DFT results

| formula | space group | case | functional | density of states N(E) averaged over approximately EF ± 0.4 eV [states/eV per atom] |
|---|---|---|---|---|
| HfWMo2Si8 | Cmmm | neutral Si vacancy (next to 4 Mo, 5 Si and 1 W), 24-atom cell | r²SCAN | 0.382 |